Simulation summary

At the r2SCAN level, YRhSi (Pnma) shows a total magnetic moment per atom of 0.0 μB per atom.

At the r2SCAN+rVV10, with faces that PET-OMat relaxed and DFT didn't level, Tl3PO4 (P63, #173) shows a nanoparticle formation energy at a size of 5 nm, from slabs relaxed only with a machine-learned interatomic potential of -1.677 eV per atom.

At the drift-diffusion with the PBEsol barrier (HSE06 oxide band edges) level, MoC/HfO2 (1.8 nm)/SiO2 (0.7 nm) with 1 Al in the cap plane and 2 N in the oxygen plane shows a threshold voltage (Vt) of 0.0591 V and a channel charge density of 10.1 10¹²/cm².

At the HSE06 level, RaAcI5 (P21/m) shows a theoretical band gap of 3.5 eV.

At the r2SCAN level, YBi3(AsO4)4 (P-4) shows an average volume per atom of 12 Å3/atom.

At the r2SCAN+rVV10 level, BaTeO3 (P21/m, #11) shows a ΔHf of -2.2 eV per atom.

At the r2SCAN+U, scaled to measurement level, MgK2O2 (Ibam, #72) shows a photoluminescence (PL) emission energy of divalent manganese from r2SCAN with a Hubbard U correction of 2.04 eV.

At the VASP (PBEsol with hybrid band edges) level, SnSe, doped with 10^19.65 cm⁻³ Na, grown at 700 °C with anion share 1 shows a log10 of the hole concentration in cm⁻³ of 19.87, a common logarithm of the compensating charge per cubic centimetre of 16.1 and a supersaturation expressed as a chemical potential difference of -0.310 eV.

At the r2SCAN level, Cu3NaGe2O6 (C2/m, #12) shows a total magnetic moment per atom of 0.0 μB per atom.

At the VASP (PBEsol with hybrid band edges) level, aluminum-doped germanium with a dopant concentration of 10^18.1 cm⁻³, grown at 650 °C under a hydrogen partial pressure of 10^−1 bar and subsequently annealed at 300 °C (remark: in holes, at the solubility limit) shows a log₁₀(doping limit/cm⁻³) of 20.16.

At the r2SCAN level, LaTi3SnBi3 (Fmmm) shows a surface energy weighted by Wulff facet area fractions of 0.65 J/m², a fraction of the Wulff shape covered by the predominant {hkl} family of 55 %, a particle flatness (Wulff model) of 2.52, an elongation of the equilibrium morphology of 1.03, an equilibrium morphology sphericity of 0.79 and a nanoparticle formation energy (size 5 nm) of -0.406 eV per atom.

According to VASP (PBE, initial state), the H2N-Si-CH2-Si-OCH3 dimer configuration (strain ε = −1%) has a ΔBE(O 1s) of 0.24 eV and a Si 2p XPS shift of the left-hand atom of 0.05 eV.